C₆Mn₂₀V₃ [I4/mmm] by r2SCAN meta-GGA -> calculated band gap 0.00 eV
C14 Fe₂W by r2SCAN meta-GGA -> density 12.68 g/cm³, energy above competing phases 133 meV/atom, cohesive energy 5.63 eV/atom, states at Fermi level 0.66 per eV per atom
AlC₂Ca [R3̄m] by r2SCAN meta-GGA -> density 2.69 g/cm³, cohesive energy 5.44 eV/atom
La7Ti4OsO21 [P-3c1] by r2SCAN+U -> bulk modulus 150 GPa
Cu₃GdO₃ [P2/c] by r2SCAN+rVV10 -> density 6.82 g/cm³, energy above competing phases 57 meV/atom, cohesive energy 5.25 eV/atom
Co₃HfMnMoZn₂ [Pmm2] by r2SCAN meta-GGA -> magnetic moment 0.17 μB per atom
(100) B₃Mn₄V surface [I4/mcm] by r2SCAN meta-GGA -> surface energy 2.69 J/m²
Co₆SiTa₆ [P6₃/mmc] by r2SCAN meta-GGA -> formation energy -0.27 eV per atom